First-principles data

formula & symmetry & system & theory & remark & result \\
\hline
YPtAl & P6̄2m & - & WC & doubtful & DOS near EF (about ±0.2 eV) 0.725 states/eV per atom \\
KGaSTe & R3m & - & DFT (PBE) & - & calculated band gap 0.73 eV \\
NbTi3O8 & C2/m & +1.5% biaxial strain in the (001) plane & revPBE & - & calculated band gap 0.00 eV \\
ordered Sn₀.₃₇₅Si₀.₆₂₅ & R3m & - & DFT (PBE) & - & mean atomic volume 26.0 A^3/atom \\
orthorhombic NiGe & Pnma & -3% biaxial strain in the (010) plane & DFT (LDA) & - & DOS near EF (about ±0.2 eV) 0.301 states/eV per atom \\
ordered In₁.₅Ga₀.₅O₃ & R3 & - & GW (G0W0 from PBE) & - & calculated direct band gap 2.310 eV \\
Si₆C₅Ge & P3m1 & - & r2SCAN+rVV10 & doubtful: it includes the strain energy of another functional's geometry & ΔHf -0.10 eV per atom \\
ordered HgTe₀.₅S₀.₅ & Ima2 & - & optB88-vdW & - & DOS near EF (about ±0.2 eV) 0.396 states/eV per atom \\